compound, method, remark, result
amorphous In51Zn49 oxide, r2SCAN+rVV10, a learned potential made the glass, average Born dynamical charge of indium 3.18 e; average Born dynamical charge of oxygen -2.12 e; average Born dynamical charge of zinc 2.12 e
"a-ZrO2–Al2O3 (75.8 mol% ZrO2, 24.2 mol% Al2O3)", r2SCAN+rVV10, a learned potential made the glass, average Born dynamical charge of aluminum 3.01 e; average Born dynamical charge of oxygen -2.33 e; average Born dynamical charge of zirconium 4.99 e
"a-SiO2–ZrO2 (61 mol% SiO2, 39 mol% ZrO2)", r2SCAN+rVV10, a learned potential made the glass, average Born dynamical charge of oxygen -1.95 e; average Born dynamical charge of silicon 3.47 e; average Born dynamical charge of zirconium 4.59 e
"a-Ta2O5–Lu2O3–Al2O3 (54 mol% Ta2O5, 35 mol% Lu2O3, 11 mol% Al2O3)", r2SCAN+rVV10, a learned potential made the glass, average Born dynamical charge of aluminum 3.08 e; average Born dynamical charge of lutetium 3.91 e; average Born dynamical charge of oxygen -2.35 e; average Born dynamical charge of tantalum 5.70 e
"a-ZrO2–La2O3 (70.1 mol% ZrO2, 29.9 mol% La2O3)", r2SCAN+rVV10, a learned potential made the glass, average Born dynamical charge of lanthanum 4.22 e; average Born dynamical charge of oxygen -2.62 e; average Born dynamical charge of zirconium 4.99 e
amorphous Al54Ti46 oxide, r2SCAN+rVV10, a learned potential made the glass, average Born dynamical charge of aluminum 3.09 e; average Born dynamical charge of oxygen -2.19 e; average Born dynamical charge of titanium 4.62 e
amorphous Ti75Ta25 oxide, r2SCAN+rVV10, a learned potential made the glass, average Born dynamical charge of oxygen -2.62 e; average Born dynamical charge of tantalum 6.52 e; average Born dynamical charge of titanium 5.29 e
"a-SnO2–ZnO–GeO2 (48 mol% SnO2, 37 mol% ZnO, 15 mol% GeO2)", r2SCAN+rVV10, a learned potential made the glass, average Born dynamical charge of germanium 3.54 e; average Born dynamical charge of oxygen -2.03 e; average Born dynamical charge of tin 4.07 e; average Born dynamical charge of zinc 2.22 e
"a-Ta2O5–ZrO2 (53.8 mol% Ta2O5, 46.2 mol% ZrO2)", r2SCAN+rVV10, a learned potential made the glass, average Born dynamical charge of oxygen -2.53 e; average Born dynamical charge of tantalum 6.20 e; average Born dynamical charge of zirconium 5.36 e
"a-In2O3–SnO2–GeO2 (53.8 mol% In2O3, 38.5 mol% SnO2, 7.7 mol% GeO2)", r2SCAN+rVV10, a learned potential made the glass, average Born dynamical charge of germanium 3.45 e; average Born dynamical charge of indium 3.29 e; average Born dynamical charge of oxygen -2.10 e; average Born dynamical charge of tin 4.01 e
"a-MgO–SiO2 (50 mol% MgO, 50 mol% SiO2)", r2SCAN+rVV10, a learned potential made the glass, average Born dynamical charge of magnesium 2.02 e; average Born dynamical charge of oxygen -1.68 e; average Born dynamical charge of silicon 3.02 e
"a-SiO2–B2O3–MgO (66.7 mol% SiO2, 19 mol% B2O3, 14.3 mol% MgO)", r2SCAN+rVV10, a learned potential made the glass, average Born dynamical charge of boron 2.22 e; average Born dynamical charge of magnesium 2.00 e; average Born dynamical charge of oxygen -1.60 e; average Born dynamical charge of silicon 3.21 e
"a-SiO2–La2O3–MgO (67.1 mol% SiO2, 22 mol% La2O3, 11 mol% MgO)", r2SCAN+rVV10, a learned potential made the glass, average Born dynamical charge of lanthanum 3.96 e; average Born dynamical charge of magnesium 2.10 e; average Born dynamical charge of oxygen -1.94 e; average Born dynamical charge of silicon 3.20 e
amorphous Si71P15Al14 oxide, r2SCAN+rVV10, a learned potential made the glass; the cells have voids, average Born dynamical charge of aluminum 2.74 e; average Born dynamical charge of oxygen -1.60 e; average Born dynamical charge of phosphorus 3.48 e; average Born dynamical charge of silicon 3.23 e
"a-SiO2–MgO (92 mol% SiO2, 8 mol% MgO)", r2SCAN+rVV10, a learned potential made the glass; the cells have voids, average Born dynamical charge of magnesium 1.95 e; average Born dynamical charge of oxygen -1.62 e; average Born dynamical charge of silicon 3.22 e
"a-SiO2–ZnO (66 mol% SiO2, 34 mol% ZnO)", r2SCAN+rVV10, a learned potential made the glass, average Born dynamical charge of oxygen -1.67 e; average Born dynamical charge of silicon 3.17 e; average Born dynamical charge of zinc 1.97 e